First-principles data

crystal & system & method & isotropic ¹¹B hyperfine coupling constant [MHz] & ¹¹B anisotropic hyperfine constant b (A∥ = a + 2b) [MHz] & nuclear quadrupole coupling constant of ¹¹B [MHz] & Voronoi spin population of the atom [electrons] \\
\hline
h-BN & carbon at the nitrogen position (C$_{N}$), at the measured lattice, charge 0, spin 1/2, about D3h symmetry, nucleus: B with 2 N at 1.44 Å and 1 C at 1.51 Å, 1.51 Å from the atom with the most spin, mean of 3 alike & DD-PBE0 on HSE06 geometries & -19.3 & -2.23 & 4.19 & 0.040 \\